At the CCSD(T)//ωB97X-D3(BJ) level, the gas-phase dissociative electron attachment e⁻ + SnF(NH2)2 → SnF(NH2) + NH2⁻ (remark: not checked against measurements) shows an Eth (thermochemical, 0 K) of 0.38 eV.
At the PBEsol on HSE06 geometries level, an N vacancy (charge +1; 3.7 Å into the amorphous Si4O5N2 from the interface; nearest its centre are O at 0.2 Å, Si at 1.7 Å and Si at 1.7 Å) in a stack of Si4O5N2/Si(001) stack (remark: atoms' shifts narrowly missed their lab check; one small model of the interface; atoms move off their sites) shows a defect-induced Si 2p core-level binding energy shift (initial-state approximation, single atom at 4.0 Å from the defect centre, lower-valued of 2 groups there) of 0.58 eV, an initial-state Si 2p BE shift due to the defect for the atom with the higher of 2 distinct values 4.0 Å from its center of 0.66 eV and a change in initial-state Si 2p binding energy caused by the defect at one atom 4.1 Å from its centre of 0.68 eV.
At the ωB97M-V//ωB97X-D3(BJ) level, gaseous SnCl4(NH3) (name: amminetetrachlorotin) shows a weight of Cl-centered 3p orbitals in the vertical-ionization hole orbital of 99 % and a r.m.s. radius of the orbital that loses an electron on vertical ionisation of 1.8 Å.
According to HSE06 on r2SCAN geometries, an O atom (bonded to 2 In and 2 Zn; 2.70 Å from the defect) (the higher in coupling of 2 such) at interstitial H (charge -1; as a hydroxyl; nearest metals Zn at 2.2 Å, Zn at 2.3 Å, In at 2.5 Å, In at 2.6 Å and In at 2.6 Å) in In-Zn-O in the amorphous phase (In:Zn at. ratio 1:3) (remark: such values missed their lab check; a learned potential made the glass; it may ionize in a larger cell; metals trap two of the electrons, and in HSE06 such forms are almost never as stable as charge +1; includes a lasting rearrangement of the glass) has a ¹⁷O C_Q of 4.44 MHz.